Calculated properties

## amorphous Ta2O5, reaction Ta-O + NH3 → Ta-NH2 + H-O of one molecule with one Ta-O bond, at one 2.04 Å bond picked for a low transition state, with the attacked Ta bonded to 6 O, and the leaving O to 2 Ta at an angle of 159° to the bond, at the transition state
r2SCAN+rVV10 results
remark: a learned potential made the glass; other bonds change too; the attacked bond doesn't fully break; a higher saddle may lie on the way
Bader effective charge of the Ta being attacked: 2.92 e
net atomic charge of the leaving O from Bader analysis: -1.22 e
Bader charge of the nitrogen from the molecule: -1.44 e
net atomic charge of the transferred H from Bader analysis: 0.61 e

## Ta3N5 (amorphous), reaction Ta-N + H2O → Ta-OH + H-N of one molecule with one Ta-N bond, in the product state for one representative 1.91 Å Ta–N bond, attacked Ta initially coordinated by 4 N, leaving N by 3 Ta at 109° and 133° to that bond
r2SCAN+rVV10 results
remark: a learned potential made the glass; other bonds change too; the molecule splits at another bond first; the attacked bond doesn't fully break
Bader effective charge of the Ta being attacked: 2.53 e
net atomic charge of the leaving N from Bader analysis: -1.51 e
Bader charge of the oxygen from the molecule: -1.32 e
net atomic charge of the transferred H from Bader analysis: 0.46 e